DFT results

* Fe3NiPt6 (space group P21/m, #11): r2SCAN meta-GGA E_f -0.25 eV/atom
* (O2)AuF6 (space group P-1): r²SCAN+rVV10 E_f -0.79 eV/atom
* Mn3Si2Te6 (space group P-31c): r²SCAN+rVV10 E_f -0.33 eV/atom
* Sr2AgIn (space group Fm-3m): r2SCAN meta-GGA E_f -0.36 eV/atom
* Co2RuAl3 (space group P4/mmm, #123): r2SCAN meta-GGA E_f -0.59 eV/atom
* Ba2IrAu3Sn4 (space group P-4m2, #115): r2SCAN meta-GGA E_f -0.56 eV/atom
* Tl2CdVF6 (space group Fm-3m, #225): r²SCAN+U E_f -2.44 eV/atom
* Cs2PdH4F10 (space group P21/c, #14): r2SCAN meta-GGA E_f -2.04 eV/atom
* Sc4C2BiAs (space group P-6m2, #187): r2SCAN meta-GGA E_f -0.89 eV/atom
* BaSr2Ga2 (space group Cmc21, #36): r²SCAN+rVV10 E_f -0.37 eV/atom
* CsYSnTe3 (space group P21/m, #11): r²SCAN+rVV10 E_f -1.20 eV/atom
* RhIn5 (space group Pmma): r2SCAN meta-GGA E_f -0.25 eV/atom
* ScMgCoPt (space group F-43m, #216): r2SCAN meta-GGA E_f -0.64 eV/atom
* Y2Ti4Cu3N3 (space group C2/c, #15): r2SCAN meta-GGA E_f -1.06 eV/atom
* Ce2ReAl3 (space group P63/mmc, #194): r2SCAN meta-GGA E_f -0.43 eV/atom
* Y3Cr2N6 (space group C2/m, #12): r2SCAN meta-GGA E_f -1.24 eV/atom